1. Ti-O bond-breaking step in the wet etch of Ti(OH)$_3$-OSi(OH)$_3$ (cluster model of Ti silicate) by aqueous H$_2$O$_2$ (O-O bond retained), 3 additional explicit water molecules, 1 M etchant, pathway in which the metal first binds the incoming group: ωB97M-V/SMD//B3LYP-D4 (remark: this method missed its lab check; includes the metal's uptake of water; the metal may hold too few waters; forms with a further bridge, which can be much lower, were left out) G$_{rel}$ of intermediate 3 (bond intact, new non-H2O ligand on metal, zero at separated reactants, 25 °C) -38.6 kJ/mol, free energy of the H-transfer transition state TS4 relative to the isolated reactants at 25 °C 3.0 kJ/mol, free energy of the fourth intermediate referenced to the isolated reactants, bond still whole with a new group other than water on the metal, T = 25 °C -9.2 kJ/mol, free energy of TS5 (Ti-O bond breaking) at 25 °C with respect to the separated reactants -0.6 kJ/mol, G(product complex) − G(separated reactants) at 25 °C -10.9 kJ/mol
2. Si–O bond cleavage in SiF$_3$-OSn(OH)$_3$ (tin silicate cluster model) by HF$_2$⁻ in aqueous solution, 3 added explicit waters, c(etchant) = 1 mol/L, along the associative path: ωB97M-V/SMD//B3LYP-D4 (remark: this method missed its lab check; includes the metal's uptake of water; the metal may hold too few waters; forms with a further bridge, which can be much lower, were left out) Gibbs free energy of the third intermediate (adduct) relative to the separated reactants at 25 °C -71.6 kJ/mol, free energy of the adduct INT4 relative to the isolated reactants at 25 °C -70.7 kJ/mol, free energy of TS5 (Si-O bond breaking) at 25 °C with respect to the separated reactants -43.3 kJ/mol, G(product complex) − G(separated reactants) at 25 °C -93.1 kJ/mol
3. nucleophilic cleavage by F⁻ of the Si–N bond in the SiF$_3$-NHSiH$_3$ cluster model of Si3N4 in aqueous media, 6 added explicit waters, c(etchant) = 1 mol/L, along the associative path: ωB97M-V/C-PCM//B3LYP-D4 (remark: this method missed its lab check) Gibbs free energy of the third intermediate (adduct) relative to the separated reactants at 25 °C -6.3 kJ/mol, free energy of the adduct INT4 relative to the isolated reactants at 25 °C -59.5 kJ/mol, free energy of TS5 (Si-N bond breaking) at 25 °C with respect to the separated reactants -43.7 kJ/mol, G(product complex) − G(separated reactants) at 25 °C -58.6 kJ/mol
4. Si–O bond cleavage in SiF$_3$-OHf(OH)$_3$ (hafnium silicate cluster model) by HF$_2$⁻ in aqueous solution, 3 added explicit waters, c(etchant) = 1 mol/L, along the associative path: ωB97M-V/C-PCM//B3LYP-D4 (remark: this method missed its lab check; includes the metal's uptake of water; the metal may hold too few waters; forms with a further bridge, which can be much lower, were left out) Gibbs free energy of the third intermediate (adduct) relative to the separated reactants at 25 °C -113.9 kJ/mol, ΔG(TS4) vs. separated reactants (Si–O cleavage, 25 °C) -64.2 kJ/mol, G(product complex) − G(separated reactants) at 25 °C -100.7 kJ/mol
5. Si–O bond cleavage in the silicon oxynitride cluster model Si(NH$_2$)(OH)$_2$-OSiH$_3$ by H$_2$F$_3$⁻ in aqueous solution, 3 added explicit waters, c(etchant) = 1 mol/L, along the associative path: r2SCAN-D4/SMD//B3LYP-D4 (remark: this method missed its lab check) Gibbs free energy of the third intermediate (adduct) relative to the separated reactants at 25 °C -34.2 kJ/mol, ΔG(TS4) vs. separated reactants (Si–O cleavage, 25 °C) -14.1 kJ/mol, G(product complex) − G(separated reactants) at 25 °C -51.2 kJ/mol
6. the aqueous cleavage of the Si-O bond of SiF3-OAl(OH)3⁻ (a cluster model of a silicate of Al) by HF, 3 further explicit waters, etchant at 1 mol/L, associative path: ωB97M-V/C-PCM//B3LYP-D4 (remark: this method missed its lab check; includes the metal's uptake of water; the metal may hold too few waters; forms with a further bridge, which can be much lower, were left out) Gibbs free energy of the third intermediate (adduct) relative to the separated reactants at 25 °C -15.2 kJ/mol, free energy of the adduct INT4 relative to the isolated reactants at 25 °C -5.3 kJ/mol, free energy of TS5 (Si-O bond breaking) at 25 °C with respect to the separated reactants 17.3 kJ/mol, G(product complex) − G(separated reactants) at 25 °C 1.6 kJ/mol
7. Si nitride Si-N bond cleavage by H$_2$PO$_4$⁻ (Si(NH$_2$)$_2$F-N(SiH$_3$)$_2$ cluster, aqueous phase), 3 added explicit waters, c(etchant) = 1 mol/L, along the associative path: ωB97M-V/C-PCM//B3LYP-D4 (remark: this method missed its lab check) Gibbs free energy of the third intermediate (adduct) relative to the separated reactants at 25 °C -58.2 kJ/mol, free energy of the adduct INT4 relative to the isolated reactants at 25 °C -6.2 kJ/mol, free energy of TS5 (Si-N bond breaking) at 25 °C with respect to the separated reactants 4.3 kJ/mol, G(product complex) − G(separated reactants) at 25 °C -35.7 kJ/mol
8. wet-etch step in which aqueous H$_2$O$_2$ breaks the Mo-O bond of the MoO$_3$ cluster model MoO$_2$(OH)-OMoO$_2$OH while keeping its own O-O bond, 3 additional explicit water molecules, 1 M etchant, pathway in which the metal first binds the incoming group: r2SCAN-D4/SMD//B3LYP-D4 (remark: this method missed its lab check; includes the metal's uptake of water; the metal may hold too few waters; forms with a further bridge, which can be much lower, were left out) G$_{rel}$ of intermediate 3 (bond intact, new non-H2O ligand on metal, zero at separated reactants, 25 °C) -11.0 kJ/mol, ΔG(TS4) vs. separated reactants (Mo–O cleavage, 25 °C) 16.2 kJ/mol, G(product complex) − G(separated reactants) at 25 °C -12.1 kJ/mol
9. HF$_2$⁻ attack on a Sn(OH)$_3$-OSn(OH)$_3$ cluster representing SnO$_2$ with Sn–O bond rupture in aqueous medium, no added explicit water, 1 mol L⁻¹ etchant, pathway initiated by coordination of the incoming group at the metal: ωB97M-V/SMD//B3LYP-D4 (remark: this method missed its lab check; includes the metal's uptake of water; the metal may hold too few waters; with so few waters the separated reactants lie too high, so the etchant seems too reactive; forms with a further bridge, which can be much lower, were left out) G$_{rel}$ of intermediate 3 (bond intact, new non-H2O ligand on metal, zero at separated reactants, 25 °C) -96.9 kJ/mol, ΔG(TS4) vs. separated reactants (Sn–O cleavage, 25 °C) -54.3 kJ/mol
10. Si-N bond-breaking reaction in wet etching of silicon nitride by aqueous H$_3$PO$_4$ plus H$_3$O⁺ (cluster model Si(NH$_2$)$_2$(OH)-NHSiH$_3$), 3 more waters included explicitly, 1 mol dm⁻³ etchant with its components already associated, proceeds associatively: PBE0-D3(BJ)/SMD//B3LYP-D4 (remark: this method missed its lab check) Gibbs free energy of the third intermediate (adduct) relative to the separated reactants at 25 °C -70.1 kJ/mol
11. aqueous Si–N bond cleavage in Si(NHSiH$_3$)$_2$(OH)-NHSiH$_3$ (Si3N4 cluster model) by H2O with the assistance of H$_2$SO$_4$, 3 more waters included explicitly, 1 mol dm⁻³ etchant with its components already associated, proceeds associatively: r2SCAN-D4/SMD//B3LYP-D4 (remark: this method missed its lab check) Gibbs free energy of the third intermediate (adduct) relative to the separated reactants at 25 °C -7.1 kJ/mol
12. Si(NH$_2$)$_2$(OH)-NHSiH$_3$ + H$_3$PO$_4$ reaction in water (Si–N bond breaking, silicon nitride cluster model), 2 added explicit waters, c(etchant) = 1 mol/L, along the associative path: PBE0-D3(BJ)/SMD//B3LYP-D4 (remark: this method missed its lab check) Gibbs free energy of the third intermediate (adduct) relative to the separated reactants at 25 °C -59.4 kJ/mol, ΔG(TS4) vs. separated reactants (Si–N cleavage, 25 °C) -36.6 kJ/mol, G(product complex) − G(separated reactants) at 25 °C -58.0 kJ/mol
13. the aqueous cleavage of the Si-N bond of Si(NH2)2(OH)-NH2 (a cluster model of silicon nitride) by HF with HCl, 3 further explicit waters, etchant at 1 mol/L, its parts already together, associative path: LC-ωPBE-D3(BJ)/SMD//B3LYP-D4 (remark: this method missed its lab check) Gibbs free energy of the third intermediate (adduct) relative to the separated reactants at 25 °C -101.9 kJ/mol, relative Gibbs energy of TS4 (Si-F bond forming, 25 °C, separated reactants = 0) -77.2 kJ/mol, free energy of the adduct INT4 relative to the isolated reactants at 25 °C -171.2 kJ/mol, free energy of TS5 (Si-N bond breaking) at 25 °C with respect to the separated reactants -125.5 kJ/mol, G(product complex) − G(separated reactants) at 25 °C -168.6 kJ/mol
14. Si nitride Si-N bond cleavage by HF$_2$⁻ (SiF$_3$-NHSi(NH$_2$)$_3$ cluster, aqueous phase), 3 added explicit waters, c(etchant) = 1 mol/L, along the associative path: r2SCAN-D4/SMD//B3LYP-D4 (remark: this method missed its lab check) Gibbs free energy of the third intermediate (adduct) relative to the separated reactants at 25 °C -92.5 kJ/mol, ΔG(TS4) vs. separated reactants (Si–N cleavage, 25 °C) -54.3 kJ/mol, G(product complex) − G(separated reactants) at 25 °C -87.6 kJ/mol
15. acidic Si–O hydrolysis (cluster: Si(OH)F$_2$-OSiH$_3$, model for: SiO$_2$, etchant: aq. H$_3$O⁺), 6 added explicit waters, c(etchant) = 1 mol/L, along the associative path: PBE0-D3(BJ)/SMD//B3LYP-D4 (remark: this method missed its lab check; probably too high, as the hydronium must stay beside the bond) Gibbs free energy of the third intermediate (adduct) relative to the separated reactants at 25 °C 56.8 kJ/mol, G(product complex) − G(separated reactants) at 25 °C 29.3 kJ/mol
16. the aqueous cleavage of the Si-N bond of Si(NH2)(OH)2-NH2 (a cluster model of silicon nitride) by two HF, 3 further explicit waters, etchant at 1 mol/L, its parts already together, associative path: r2SCAN-D4/SMD//B3LYP-D4 (remark: this method missed its lab check) Gibbs free energy of the third intermediate (adduct) relative to the separated reactants at 25 °C -118.8 kJ/mol, ΔG(TS4) vs. separated reactants (Si–N cleavage, 25 °C) -77.1 kJ/mol, G(product complex) − G(separated reactants) at 25 °C -131.4 kJ/mol